DFT results

Crystal & Symmetry & Case & Method & Remark & ω$_{max}$(Γ) [cm^-1] \\
\hline
Cs$_2$HgSe & #225 & - & vdW-DF2 & without LO-TO splitting & 74 \\
CaLaLiS3 & C2/m & - & r²SCAN & without LO-TO splitting & 393 \\
InGaN2 & R-3m & +1.6% biaxial strain in the (10-10) plane & PBEsol & without LO-TO splitting & 551 \\
ordered Cs$_{0.5}$K$_{0.5}$InPb & #99 & +2.25% [100]/[001] shear strain & PBEsol & without LO-TO splitting & 126 \\
Ga$_3$P$_2$As & #21 & - & PBEsol & without LO-TO splitting & 365 \\
LaAl & Pm-3m & on the lattice of YAl & r²SCAN & without LO-TO splitting & 249 \\
NiPtAl2 & P4/mmm & +0.8% uniaxial strain along [001] & r²SCAN & without LO-TO splitting & 344 \\
LaZrCo2Si2 & P-3m1 & -1% biaxial strain in the (0001) plane & SevenNet-l3i5 (machine-learned potential) & without LO-TO splitting & 303 \\
ordered Zr$_{0.5}$Hf$_{0.5}$SeTe & #10 & - & r2SCAN+rVV10 & without LO-TO splitting & 229 \\
Rb$_2$Cu$_2$HfS$_4$ & #21 & - & HISS+SOC & without LO-TO splitting & 400 \\
monoclinic InAlBAs3 & Cm & - & PBEsol & without LO-TO splitting & 600 \\
LuZrPd$_2$Sb$_2$ & #164 & in the unit cell of LaZrPd$_2$Sb$_2$ & PBEsol & without LO-TO splitting & 177 \\